{"formula": "Pb2TiO4", "sg": "I4/mmm", "case": "at 6 GPa", "xc": "HSE06 hybrid DFT", "a-axis length [Å]": 3.848, "c [Å]": 12.69, "crystallographic density Dx [g/cm3]": 9.300, "average nearest-neighbor distance [Å]": 2.095, "minimum first-shell distance around O [Å]": 1.924, "largest O–ligand distance in the first coordination shell [Å]": 1.973}
{"formula": "orthorhombic RhAsS", "sg": "Pmn21, #31", "xc": "WC", "remark": "doubtful: it includes the strain energy of another functional's geometry", "ΔEf [eV per atom]": -0.65}
{"formula": "Pt5AlGe", "sg": "P4/mmm", "case": "on the lattice of Pt5InGe", "xc": "HSE06 hybrid DFT", "computed electronic band gap [eV]": 0.00}
{"formula": "monoclinic K2NiPbO4", "sg": "P2/m, #10", "case": "spins alternating (001) planes", "xc": "DFT (PBEsol)", "net magnetic moment μ [μB/atom]": 0.00}